* Sn2Re2Se5Te3 (P3m1), at 6 GPa: HSE06 theoretical band gap 0.00 eV